{"compound": "InGaZnO₄ in the amorphous phase", "system": "In atom (bonded to 6 O; to 5 O without the defect; 2.60 Å from the defect) at interstitial H (charge +1; as a hydroxyl; nearest metals Zn at 2.5 Å, Ga at 2.5 Å, In at 2.6 Å, Zn at 2.6 Å and In at 2.9 Å)", "method": "LAK on r2SCAN geometries", "remark": "such values missed their lab check, which had only other elements; a learned potential made the glass; includes a lasting rearrangement of the glass", "¹¹⁵In quadrupole coupling C_Q (eQV_zz/h) [MHz]": 361}
{"compound": "quartz (silicon(IV) oxide)", "space_group": "P3₂21, #154", "system": "(Hf_Si–Hᵢ) defect complex, spin state with total moment 1 μB for defect charge 0 and 0 μB for defect charge -1, metastable form of the defect at charge -1", "method": "DD-r2SCAN", "remark": "one charge is never the lowest (negative U)", "ΔQ in the one-dimensional configuration coordinate diagram (0/-1) [amu^½ Å]": 6.38, "maximum atomic displacement between charge states 0 and -1 [Å]": 0.60}